Crystal & Symmetry & System & Method & Remark & Result & measured \\
\hline
La4TeS3 & R-3m, No. 166 & - & DFT (LDA) & - & mass per unit volume 6.27 g/cm3; decomposition energy ΔE_d (compound minus competing phases) 9 meV per atom; total density of states (TDOS) at E_F 0.47 per eV per atom & - \\
Zr4BN3 & Cmcm, No. 63 & - & r²SCAN+rVV10 & - & bulk modulus B 240 GPa & - \\
maricite NaFePO4 & - & (100) surface & r²SCAN+rVV10 & about 0.9 eV more on a face of like energy & semi-local DFT electron affinity (EA) 2.62 eV; ionisation potential from a semi-local functional 3.78 eV & - \\
V-Zn compound V3Zn & Pm-3n, No. 223 & - & DFT-r2SCAN & - & volume per atom 13.8 A^3/atom & - \\
hafnium titanium oxide (HfTiO4) & P21212, No. 18 & Cl_i center & the study of a defect (r²SCAN, against HSE06's band edges) & - & defect formation energy at mid-gap under the most favorable growth conditions 5.47 eV; ΔE_f of the interstitial (E_F at mid-gap, μ of the pure element) 4.27 eV & - \\
Li2SrP2 & I4/mmm & - & an optimally tuned hybrid with spin-orbit coupling & - & calculated E_gap 0.74 eV & - \\
Ga5P3Te3 & Pmm2, No. 25 & (010) surface & DFT-r2SCAN & on the GaTe side of (010), nearest to Ga & energy barrier for H2 dissociation from the molecularly adsorbed state (r²SCAN) 0.39 eV; H2 dissociation barrier starting from the gas-phase molecule at the r2SCAN level 0.332 eV; energy of the H2 dissociation transition state with the r2SCAN functional 0.33 eV & - \\
scandium tin boride (Sc3SnB) & Pm-3m, No. 221 & (110) surface & DFT-r2SCAN & - & surface energy 1.64 J/m2 & - \\
nickel phosphide (NiP) & Pbca, No. 61 & He_i center & DFT-r2SCAN & - & binding energy of a single interstitial He atom -3.08 eV; volume change on inserting one He atom 6.7 Å3; change in total magnetization of the cell upon insertion of one He atom 0.00 μ_B & - \\
PdGeS & Pca21 & - & DD-RSH-CAM with spin-orbit coupling & - & calculated E_gap 0.29 eV & - \\
hafnium palladium germanide (HfPdGe) & P21/m, No. 11 & (210) surface & DFT-r2SCAN & - & work function Φ 4.43 eV & - \\
BaSrLaBiO6 & P-1, No. 2 & - & an optimally tuned hybrid with spin-orbit coupling & - & calculated E_gap 4.00 eV & - \\
Ti3GeO8 & P2/m, No. 10 & - & DFT-r2SCAN & - & volume per atom 10.1 A^3/atom & - \\
Fe-Co-Ni compound FeCo4Ni7 & P-1, No. 2 & V_Ni^{0} center, nickel-rich environment & DFT-r2SCAN & - & defect formation enthalpy ΔH_f 1.59 eV & - \\
MoSi2-type Zr2Pd & - & V_Pd^{0} center & DFT-r2SCAN & - & vacancy-induced change in total magnetic moment 0.00 μ_B & - \\
MnSeO3 & Pnma & - & r²SCAN+rVV10 & - & net spin moment 0.00 μ_B/atom & - \\
hafnium tantalum nitride (HfTaN2) & Pbcm, No. 57 & - & OFR2 & - & net spin moment 0.00 μ_B/atom & - \\
rhodium tantalum oxide (RhTaO4) & I41md, No. 109 & (100) surface & DFT-r2SCAN & - & surface energy 1.24 J/m2 & - \\
yttrium zirconium nitride (YZr2N3) & I4/mmm, No. 139 & - & DFT-r2SCAN & - & E_form -1.92 eV per atom & - \\
GdV2O4 & I41/amd & (103) surface & DFT-r2SCAN & - & surface energy 1.54 J/m2 & - \\
Mg4Se3S & R3m, No. 160 & - & r²SCAN+rVV10 & - & mass per unit volume 3.03 g/cm3; decomposition energy ΔE_d (compound minus competing phases) 36 meV per atom; cohesive energy of the solid 3.79 eV per atom & - \\
copper magnesium gallium sulfide (CuMg2GaS4) & I-42m, No. 121 & - & DFT-HSE06 & - & calculated min. direct gap 2.97 eV & - \\
ZrTi2Ga5 & I4/mmm & - & DFT-r2SCAN & - & E_form -0.54 eV per atom & - \\
hexagonal BaTiO3 & - & - & DFT-HSE06 & - & E_form -3.22 eV per atom & BaTiO3 (P4mm): formation enthalpy -1659.8 kJ/mol (298 K) \\
B31AsN32 & Imm2, No. 44 & - & HSE06+D3 & - & calculated band gap with SOC 1.46 eV; mass per unit volume 2.48 g/cm3; decomposition energy ΔE_d (compound minus competing phases) 144 meV per atom & - \\
barium palladium arsenide (Ba3Pd2As3) & Cmcm, No. 63 & - & r²SCAN+rVV10 & - & E_form -1.10 eV per atom & - \\
wurtzite GaP & - & - & r²SCAN+rVV10 & - & mass per unit volume 4.16 g/cm3; decomposition energy ΔE_d (compound minus competing phases) 10 meV per atom; cohesive energy of the solid 3.79 eV per atom & GaP (F-43m): cohesive energy 3.56 eV per atom; GaP (zinc blende, F-43m): density 4.1 g/cm³ (direct measurement) \\
Zr2RuOs & Fm-3m & - & DFT-r2SCAN & - & modulus of rigidity (G) 99 GPa; Young's modulus 256 GPa & - \\
Mn-Fe-Co compound MnFeCo2 & P4/mmm, No. 123 & (112) surface & DFT-r2SCAN & - & work function Φ 4.12 eV & - \\
tin tungsten oxide (Sn3WO6) & C2/c, No. 15 & carriers: electrons & HSE06 with spin-orbit coupling where it matters, over all directions & - & electron band mass 0.78 m0 & - \\
sodium tin selenide (Na2SnSe3) & P21/c, No. 14 & - & derived from HSE06, and from the study of self-trapping (r²SCAN, with the carrier's self-interaction removed), with any spin-orbit correction & - & calculated band gap (including any spin-orbit correction) minus the self-trapped hole level depth 1.54 eV & - \\
Cu2ZnGeTe2S2 & P1, No. 1 & - & DFT-r2SCAN & - & E_form -0.36 eV per atom & - \\